* Au$_{6}$Sn$_{2}$Bi (C2/c), (001)-oriented surface, 7.0 Å film: r2SCAN E$_{vac}$ − E$_{F}$ 4.34 eV
* MgTi$_{2}$C (R3m): PBEsol density of states within about 0.4 eV of the Fermi energy 0.746 states/eV per atom
* BaMg$_{2}$InGa (I4mm), neutral C$_{\mathrm{i}}$, 25-atom cell: MS-PBEl density of states within about 0.4 eV of the Fermi energy 0.480 states/eV per atom
* Ba$_{8}$RhPt$_{3}$ (R$\bar{3}$m), neutral Ba$_{\mathrm{i}}$, 24-atom cell: r2SCAN density of states within about 0.4 eV of the Fermi energy 0.724 states/eV per atom